First-principles data

With r2SCAN meta-GGA, we obtain for LiCuHfSe₂S in Cmcm, #63 a hole effective mass in the heaviest direction of 8.60 m_0, a separation ΔE between the top valence band and the next lower band at the hole band edge of 0.16 eV, a smallest vertical gap to the next band up among states near the conduction band edge of 0.08 eV, a smallest separation ΔE_min to the next band for near-edge hole states of 0.10 eV, an energy separation between the CBM and the opposite-spin conduction band edge of 0.00 eV and an abs(Ev↑ − Ev↓) of 0.00 eV.
With r2SCAN+rVV10, we obtain for Ra₃SnS₄ in Cmc2₁, #36 a hole effective mass in the heaviest direction of 1.87 m_0, a separation ΔE between the top valence band and the next lower band at the hole band edge of 0.54 eV, a smallest vertical gap to the next band up among states near the conduction band edge of 0.00 eV and a smallest separation ΔE_min to the next band for near-edge hole states of 0.37 eV.